Simulation summary

Compound; Space group; Case; Theory; Result
KFeO2 (potassium ferrite); Pbca, #61; (0 0 1) slab; r²SCAN; γ_surf 1.06 J/m²
Pt2ScInTe5; C2/m, #12; non-spin-polarized; r2SCAN+rVV10; V/N 26.2 A^3/atom